{"compound": "HfTiS₃Se", "space_group": "No. 8", "system": "Te_S (site 6 of 6), 1 out of 18", "method": "MACE-MPA-0+D3(BJ) (machine-learned potential)", "ΔE_sub [eV]": 1.10}
{"compound": "CaGd₂O₄", "space_group": "No. 227", "system": "P_O, 1 out of 16", "method": "HLE17", "total spin magnetic moment of the cell [μ_B]": 57, "maximum atom-resolved spin moment [μ_B]": 6.641}
{"compound": "TiAg₄", "space_group": "No. 71", "method": "r²SCAN", "incompressibility [GPa]": 114}
{"compound": "SrCa2Ir", "space_group": "Cmcm", "system": "(001) surface, 9.2 Å film", "method": "DFT-LDA", "surface energy σ [J/m²]": 0.79}
{"compound": "LaYNi₄Ga₂", "space_group": "No. 187", "system": "Zn_Ni (next to 3 Ga, 1 La, 3 Ni and 3 Y), 1 out of 16", "method": "r²SCAN", "remark": "doubtful: the result may have an error that comes from the set-up or the analysis", "average of the 10 shortest interatomic distances from the doping site [Å]": 2.758}
{"compound": "In₂Al₆AsSb₇", "space_group": "No. 156", "system": "Ge_In (next to 3 As and 1 Sb), 1 out of 6", "method": "DFT-LDA", "remark": "doubtful: it includes the strain energy of another functional's geometry", "ΔE_sub [eV]": 1.14}
{"compound": "YZr11", "space_group": "P6/mmm", "system": "neutral Zr vacancy (next to 2 Y and 10 Zr), 36-atom cell, Zr-rich", "method": "GGA-PBEsol", "E_f [eV]": 2.27}
{"compound": "TaFePt₂", "space_group": "No. 139", "method": "rev-vdW-DF2", "density of states N(E) averaged over approximately EF ± 0.2 eV [states/eV per atom]": 0.635, "average Fermi velocity [10⁵ m/s]": 3.499, "near-EF spin polarization [%]": -46.58, "maximum atom-resolved spin moment [μ_B]": 2.169}
{"compound": "Ti3MoSi4", "space_group": "Cmc21", "system": "(110) surface, 11.7 Å film", "method": "HISS+SOC", "calculated electronic band gap [eV]": 0.00}
{"compound": "SrRuIr2Ga4", "space_group": "R-3m", "system": "Ba substituting for Sr, 1 in 4", "method": "DFT-LDA", "remark": "doubtful: it includes the strain energy of another functional's geometry", "ΔE_sub [eV]": 0.42}
{"compound": "Y₂Ni₄Ge₃Si", "space_group": "No. 115", "system": "Au_Ni (site 2 of 3), 1 out of 16", "method": "r²SCAN", "lattice constant a [Å]": 4.025, "lattice constant c [Å]": 9.668, "average of the 4 shortest interatomic distances from the doping site [Å]": 2.544, "atomic volume change ΔΩ/Ω0 [%]": 1.354}
{"compound": "IrNi (101̄0) surface", "space_group": "No. 166", "system": "slab thickness = 6.1 Å", "method": "GGA-PBEsol", "vacuum work function [eV]": 5.16}
{"compound": "Li₃AcBi₂", "space_group": "No. 164", "method": "DFT-LDA", "remark": "doubtful: it includes the strain energy of another functional's geometry", "ΔEf [eV atom⁻¹]": -0.77}
{"compound": "Zr₃CoBi (001) surface", "space_group": "No. 11", "system": "slab thickness = 13.9 Å", "method": "r2SCAN+rVV10", "surface energy σ [J/m²]": 1.45}
{"compound": "SrRuNiO6", "space_group": "P312", "system": "(11-20) surface, 5.0 Å film", "method": "r²SCAN", "magnetic moment [μB/atom]": 0.44}
{"compound": "MgCu₂SnSe₄", "space_group": "No. 31", "method": "HISS+SOC", "calculated minimum vertical band gap [eV]": 1.390}
{"compound": "ordered Cd₀.₇₅Hg₀.₂₅O (010) surface", "space_group": "No. 31", "system": "slab thickness = 12.7 Å", "method": "MACE-MPA-0 (machine-learned potential)", "surface energy σ [J/m²]": 0.51}
{"compound": "YSc2AlN4", "space_group": "R-3m", "system": "neutral N vacancy (next to 3 Sc and 3 Y), 32-atom cell, from the pure elements", "method": "HSE", "remark": "doubtful: it includes the strain energy of another functional's geometry", "E_f [eV]": 4.03}
{"compound": "Cs₂CuMnCl₆ (100) surface", "space_group": "No. 139", "system": "slab thickness = 3.6 Å", "method": "GGA-PBEsol", "CBM depth below vacuum [eV]": 4.67}
{"compound": "Ga₃Al₅As₆Sb₂", "space_group": "No. 8", "system": "Te_Sb (next to 3 Al and 1 Ga), 1 out of 6", "method": "HSE", "remark": "doubtful: it includes the strain energy of another functional's geometry", "ΔE_sub [eV]": 0.49}
{"compound": "D019 MoIr₃", "system": "Nb_Mo, 25% Nb doping", "method": "HSEsol", "density of states N(E) averaged over approximately EF ± 0.4 eV [states/eV per atom]": 0.428}
{"compound": "NaAgTeI₆", "space_group": "No. 146", "method": "HSE06+D3", "calculated electronic band gap [eV]": 2.50}
{"compound": "Sr₂Ga₃", "space_group": "No. 63", "method": "GGA-PBEsol", "incompressibility [GPa]": 39}
{"compound": "MnCo₃Fe₆Ni₆", "space_group": "No. 107", "method": "HSE", "density of states N(E) averaged over approximately EF ± 0.4 eV [states/eV per atom]": 0.330, "near-EF spin polarization [%]": -35.22, "maximum atom-resolved spin moment [μ_B]": 3.831}